Computed values

| Formula | Symmetry | Theory | Result |
|---|---|---|---|
| PtSiSb | Pbca | the study of doping limits (r2SCAN, against HSE06's band edges) | CBM energy minus n-type Fermi-level pinning energy -0.49 eV; E_pin(p-type) − E_VBM -0.58 eV; lesser of the p-type doping limit above EV and the n-type doping limit below EC -0.58 eV |
| BeGeAs2 | I-42d | the study of doping limits (r2SCAN, against HSE06's band edges) | CBM energy minus n-type Fermi-level pinning energy 0.14 eV; E_pin(p-type) − E_VBM -0.46 eV |
| zinc-blende AlAs | F-43m | the study of doping limits (r2SCAN, against HSE06's band edges) | CBM energy minus n-type Fermi-level pinning energy -0.57 eV; E_pin(p-type) − E_VBM -0.33 eV |
| LiBi3S5 | C2/m | the study of doping limits (r2SCAN+rVV10, against HSE06's band edges) | CBM energy minus n-type Fermi-level pinning energy 0.41 eV; E_pin(p-type) − E_VBM 0.78 eV; max(n-type doping limit below CBM, p-type doping limit above VBM) 0.78 eV |
| ferroelectric lithium niobate | R3c | the study of doping limits (r2SCAN, against HSE06's band edges) | CBM energy minus n-type Fermi-level pinning energy 0.48 eV; E_pin(p-type) − E_VBM 2.10 eV |
| C5H8O5N2 | P-1 | the study of doping limits (r2SCAN+rVV10, against HSE06's band edges) | CBM energy minus n-type Fermi-level pinning energy 2.07 eV; E_pin(p-type) − E_VBM 1.97 eV |
| Lu2O2(O2) | C2/m | the study of doping limits (r2SCAN, against HSE06's band edges) | CBM energy minus n-type Fermi-level pinning energy 3.16 eV; E_pin(p-type) − E_VBM -0.04 eV |
| Cd4SiSe6 | Cc | the study of doping limits (r2SCAN, against HSE06's band edges) | CBM energy minus n-type Fermi-level pinning energy -0.30 eV |
| ordered Cd0.2Zn0.8Te | P3m1 | the study of doping limits (r2SCAN+rVV10, against HSE06's band edges) | CBM energy minus n-type Fermi-level pinning energy 0.45 eV |
| gallium(III) telluride (Ga2Te3) | Cc | the study of doping limits (r2SCAN, against HSE06's band edges) | CBM energy minus n-type Fermi-level pinning energy 0.17 eV; E_pin(p-type) − E_VBM -0.19 eV; lesser of the p-type doping limit above EV and the n-type doping limit below EC -0.19 eV |
| Ge8TeSe7 | P-1 | the study of doping limits (r2SCAN+rVV10, against HSE06's band edges) | CBM energy minus n-type Fermi-level pinning energy 0.45 eV; E_pin(p-type) − E_VBM -0.28 eV |
| ordered Ca7Cd0.5Zn0.5O8 | P4mm | the study of doping limits (r2SCAN, against HSE06's band edges) | CBM energy minus n-type Fermi-level pinning energy 1.75 eV; E_pin(p-type) − E_VBM 0.49 eV |